At the HSE06@PBE level, GeSi7C8 (P3m1) (-1.5% uniaxial strain along [0001]) shows a computed band gap of 2.95 eV.